First-principles data

r²SCAN+U fit to orders, mean field run on vanadium technetium fluoride (VTcF6) in R-3, transition: Curie finished: mean-field TC from exchange constants fitted to the energies of magnetic configurations = 415 K
r²SCAN+rVV10 run on cesium copper indium chloride (Cs2CuInCl6) in I4/mmm finished: theoretical density = 4.16 g cm⁻³, E_hull (compound itself excluded from the hull) = 23 meV/atom, E_coh = 3.33 eV atom⁻¹